| Compound | Space group | Case | Functional | Remark | Result |
|---|---|---|---|---|---|
| Y2RhAg | P4/mmm | - | r²SCAN | - | phonon contribution to the resistivity at T = 300 K along the best-conducting axis 12.27 μΩ-cm |
| HfMoC₂ | P6₃/mmc, hexagonal | (101̄3) surface plane | r²SCAN | - | vacuum work function 3.57 eV |
| AgInTeSe | I2₁2₁2₁, orthorhombic | - | G0W0 from r²SCAN (with r²SCAN's spin-orbit coupling added) | - | computed Eg^dir (G0W0+SOC) 0.81 eV; computed minimum direct gap minus fundamental gap from G0W0 with spin-orbit coupling 0.00 eV |
| CaNiIn₄ | Cmcm, orthorhombic | (100) surface plane, non-spin-polarized | r²SCAN | - | γ_surf 0.86 J m⁻² |
| HgAsP | R3m, rhombohedral | - | r²SCAN+rVV10 | - | K0 30 GPa |
| Pb₃GeS₄ | I4/mmm, tetragonal | (100) surface plane | r²SCAN+rVV10 | perhaps lowered by a distortion | γ_surf 0.29 J m⁻² |
| K2TiO3 | Cmcm | - | r²SCAN+U | - | a-axis lattice thermal conductivity κ_lat at 300 K (r2SCAN+U, phonon BTE) 1.09 W/m-K; κ_lat,b (300 K, BTE, r²SCAN+U) 1.35 W/m-K; c-axis lattice thermal conductivity at 300 K from the Boltzmann transport equation with r2SCAN+U 4.37 W/m-K; lattice thermal conductivity along the most conductive direction at 300 K (BTE, r2SCAN+U) 4.37 W/m-K; MFP above which phonons contribute half of κL at 300 K from the Boltzmann transport equation with r²SCAN+U 2.9 nm; average lattice thermal conductivity of the isotopically pure crystal at 300 K (BTE, r2SCAN+U) 2.28 W/m-K |
| Y₃Sb₅O₁₂ | I4̄3m, cubic | - | r²SCAN | - | maximum directional lattice thermal conductivity at 300 K from the Boltzmann transport equation with r2SCAN 1.67 W/m-K |
| CaCu3Zn2 | Cmmm | spin-orbit: if heavy | r²SCAN | - | ρ(300 K) for 8 nm × 8 nm wire (r2SCAN, SOC-corrected where applicable) 12.1 μΩ-cm |
| cobalt sulfoantimonide | P2₁3, cubic | (100) surface plane, non-spin-polarized | r²SCAN | - | γ_surf 0.96 J m⁻² |
| Ti3Ru | Fm-3m | - | r²SCAN | - | mean atomic volume 15.7 Å^3/atom |
| Sr₂ZnS₃ | Pnma, orthorhombic | - | r²SCAN | - | optical dielectric constant 4.86; wavenumber of the lowest optical phonon at the Γ point 49 cm^-1; highest phonon frequency at Γ with the non-analytical term correction 331 cm^-1; mean polar phonon frequency 164 cm^-1 |
| Ir4Cu | I4/m | - | r²SCAN | - | mean atomic volume 13.8 Å^3/atom |
| KLiBaZnF6 | F-43m | - | r²SCAN | - | r2SCAN phonon thermal conductivity in the a direction at 300 K from Boltzmann transport theory 1.87 W/m-K; r2SCAN lattice thermal conductivity κL in the b direction at 300 K from the phonon Boltzmann equation 1.87 W/m-K; κL,c(300 K) from DFT (r2SCAN) + phonon BTE 1.87 W/m-K; Λ50 at 300 K (phonon BTE, r2SCAN) 6.7 nm; mean κ_lat at 300 K with no phonon–isotope scattering (r2SCAN phonon BTE) 1.88 W/m-K; four-phonon scattering fraction for heat-carrying modes at 300 K from the Boltzmann transport equation with r2SCAN 16.0 % |
| Ag₂CdGeTe₂Se₂ | C2, monoclinic | temperature: 300 | Boltzmann equation in the hybrid HSE06 | - | average lattice thermal conductivity at 300 K from the Boltzmann transport equation (HSE06) 0.955 W/m-K; smallest principal value of the HSE06 BTE lattice thermal conductivity tensor at 300 K 0.84 W/m-K; anisotropy factor κ_lat(max)/κ_lat(min) at T = 300 K from the BTE with the HSE06 hybrid functional 1.23; average phonon linewidth-to-frequency ratio at 300 K from the Boltzmann transport equation with HSE06 5.95 %; proportion of lattice thermal conductivity due to interband phonon tunnelling at 300 K (Boltzmann transport, HSE06) 10.19 % |
| Cs₂Mg₃SnP₄ | Cm, monoclinic | - | r²SCAN | - | magnetic moment 0.00 Bohr magnetons per atom |
| CsGaS₂-mC16 | - | - | AMSET without the carriers' screening of phonons (r²SCAN's bands fitted to HSE06's, with spin-orbit coupling) | - | μe (AMSET, 600 K) 12 cm²/(V s); AMSET-calculated power factor (PF) at 600 K, maximised over electron concentration 3.2 μW/(cm K²); S (AMSET, ne = 10¹⁹ cm⁻³, T = 600 K) -295 μV/K; zT_max (n-type, 600 K, assumed κ_lat) 0.15; electron mobility μe at 600 K along the second-highest-mobility axis (AMSET) 12 cm²/(V s); polar optical phonon scattering rate of electrons in the pure crystal at 600 K 386.6 per ps |
| Ga4Se3S | P63mc | temperature: 900, carriers: electrons, doping: 19 | r²SCAN's bands with HSE06's correction to the gap (with spin-orbit coupling) | - | computed electronic band gap Eg with SOC included 1.96 eV |
| Mo₂Co₃Si | P6₃/mmc, hexagonal | - | PBEsol | - | modulus of rigidity (G) 159 GPa; Young's modulus of elasticity 404 GPa |
| AgReF₆ | P4₂/mcm, tetragonal | - | r²SCAN | - | heat of formation -2.09 eV per atom |
| Sc₅Zn₂Sb | I4/mcm, tetragonal | - | r²SCAN | - | modulus of rigidity (G) 47 GPa; Young's modulus of elasticity 117 GPa |
| In3GaTi2O10 | P21 | - | r²SCAN+U | - | optical dielectric constant 5.02; wavenumber of the lowest optical phonon at the Γ point 73 cm^-1; highest phonon frequency at Γ with the non-analytical term correction 882 cm^-1 |
| Mn | Im-3m | (411) surface | r²SCAN | - | γ_surf 1.82 J m⁻² |
| langasite-type strontium tantalum gallium silicate | - | - | Meep, on r²SCAN with the gap of HSE06 | - | ER of the wire-grid polarizer (WGP) at 193 nm 6.4 dB; wire-grid polarizer transmittance at 193 nm 67 % |